First-principles data

Within rev-vdW-DF2, Ge8SSe7 (Pm, #6) (+1.2% shear deformation between [010] and [100]) is found to have a mean electron mass of 0.23 m_e.